First-principles data

hybrid DFT (HSE06) predicts that C15H11NO2 [P21, No. 4] has a calculated smallest direct band-gap energy Eg,dir of 2.83 eV and a bandgap calculated with spin–orbit coupling (SOC) of 2.74 eV. r2SCAN+U predicts that KYbFeO3 [Cmcm, No. 63] has a m(Yb) of -0.87 μ_B and a m(Fe) of 3.12 μ_B.